DFT results

1. CsCaSbCl₆(112̄0) in P312, 10.5 Å thick film: optPBE-vdW electron affinity 3.73 eV